Si(110), with one H on each top Si atom, etch step (*Si)SiH3 + *Si-H → *Si-*Si + SiH4(g) (SiH4 leaving, with a neighbour's H; once the site has reacted with 2 H2), 1.25 nm² cell
functional: HSE06-D3(BJ)//r2SCAN+rVV10 with a ωB97M-V cluster correction
remark: r2SCAN+rVV10 missed its lab check on barriers; a higher saddle may lie on the way; the saddle covers only part of the step
activation barrier: 1.75 eV

amorphous SiO₂ surface with an OH density of 4.1 nm⁻², etch step (*O)2Si(OH)2 + HF(g) → (*O)SiF(OH)2 + *OH (HF breaking the Si-O back bond, with a neighbouring group of the surface as the proton's relay), Si site with initial Si–O bond lengths of 1.60, 1.63, 1.64 and 1.64 Å, cell area 1.45 nm²
functional: rev-vdW-DF2//r2SCAN+rVV10
remark: r2SCAN+rVV10 missed its lab check on barriers; one patch of a glass that a learned potential made; one site of one small amorphous model; the surface is metastable, as it has a lower form
activation barrier (from the adsorbed state): 2.08 eV